First-principles data

r2SCAN predicts that a vacancy of Te in zinc-blende CdTe in F-43m (charge 0) (remark: such values missed their lab check, which had only other elements) has an initial-state Cd 3d core-level shift (CLS) in binding energy vs. pristine bulk, mean over 2 atoms 2.0 Å from the defect centre of -0.23 eV, an initial-state Cd 3d core-level shift (CLS) in binding energy vs. pristine bulk, mean over 2 atoms 3.4 Å from the defect centre of 0.41 eV, an initial-state Te 3d core-level shift (CLS) in binding energy vs. pristine bulk, mean over 2 atoms 4.3 Å from the defect centre of -0.04 eV, an initial-state Te 3d core-level shift (CLS) in binding energy vs. pristine bulk, mean over 4 atoms 4.5 Å from the defect centre of -0.18 eV and an initial-state Te 3d core-level shift (CLS) in binding energy vs. pristine bulk, mean over 6 atoms 4.7 Å from the defect centre of 0.14 eV.